Simulation summary

Compound	Method	Remark	Energy relative to the free gas (at the transition state for passing through) [eV]	Barrier to pass through the sheet from its physisorption well [eV]
one H2S molecule + free-standing holey graphene (six-atom ring vacancy, 6 rim atoms each decorated with a single H)	HSE06-D3(BJ) on r2SCAN+rVV10 geometries	r2SCAN+rVV10 missed its lab check on the few such cases measured; partly strain, at r2SCAN+rVV10's lattice constant	2.95	3.28
O2 + holey h-BN system (one molecule on a free-standing single layer, six atoms of one ring removed, 6 rim atoms bearing one H apiece)	HSE06-D3(BJ) on r2SCAN+rVV10 geometries	r2SCAN+rVV10 missed its lab check on the few such cases measured; the molecule can also react with the sheet; partly strain, at r2SCAN+rVV10's lattice constant	1.27	1.35